Simulation summary

HSE06+D3(BJ) run on HfTe2 (hafnium(IV) telluride) (#164), P = 1 GPa finished: lowest optical phonon at the zone centre (negative if imaginary) = 107.5 cm⁻¹
HISS run on AlGa4As3N2 (#5), P = 8 GPa finished: lowest optical phonon at the zone centre (negative if imaginary) = 116.9 cm⁻¹
GW (G0W0@r²SCAN) run on Li5PS (#123) finished: calculated smallest direct gap = 3.432 eV
revTPSS run on SnLiP (#186) (remark: doubtful: it includes the strain energy of another functional's geometry) finished: energy of formation = -0.17 eV per atom
PET-OMat-S (machine-learned potential) run on Mo2RhNi (I4/mmm) (remark: without LO-TO splitting) finished: top optical phonon = 230 cm⁻¹
DFT-PBEsol run on Al2InPAs2 (#71) finished: volume = 18.8 Å³ per atom
MACE-MPA-0 (machine-learned potential) run on Hg4SSe3 (#8) finished: energy of formation = -0.19 eV per atom
HSE12s+SOC run on Pb8SSe3Te4 (R-3m) finished: calculated band gap = 0.18 eV
DFT-HSE06 run on Zr2Ta4C3 (#157) finished: lowest optical phonon at the zone centre (negative if imaginary) = 116.2 cm⁻¹
vdW-DF-C09 run on RhY2 (#225) finished: energy of formation = -0.53 eV per atom
PET-OMat-S (machine-learned potential) run on V2Mn (I4/mmm), -1.5% biaxial strain in the (110) plane, other dimensions held finished: lowest optical phonon at the zone centre (negative if imaginary) = 233.5 cm⁻¹
HSE03 run on YInS2 (R-3m) finished: mean electron mass = 0.94 electron masses
PET-OMAD-S+D3(BJ) (machine-learned potential) run on AlGa2NP2 (#156) finished: energy of formation = -0.37 eV per atom
DFT-PBEsol run on VW4HfN6 (#156) (remark: not the ground state; doubtful) finished: calculated band gap = 0.00 eV
DFT-r2SCAN run on GaAl2Lu2N5 (#166) finished: lowest optical phonon at the zone centre (negative if imaginary) = 60.81 cm⁻¹, mean electronic relative permittivity = 7.062, long-wavelength refractive index (mean over directions) = 2.657, birefringence (extraordinary less ordinary index) = -0.054
DFT (LDA) run on FeB (P-6m2), +2.25% biaxial strain in the (11-20) plane, other dimensions held (remark: without LO-TO splitting) finished: top optical phonon = 602 cm⁻¹